Task: estimate the HSE06 result for the $\mathrm{Fe_{Sn}}$ defect in Sn$_2$Si$_3$C$_2$Ge$_3$ [No. 5] (1 of 6 replaced) (remark: doubtful: it includes the strain energy of another functional's geometry).
Answer: ΔE$_{sub}$ 0.46 eV

Q: What does rev-vdW-DF2 give for Na substituting for Ca (16-fold site) in Ca3PdZn8 [C2/m] (1 in 9) (remark: doubtful: it includes the strain energy of another functional's geometry)?
A: The ΔE$_{sub}$ is 0.79 eV.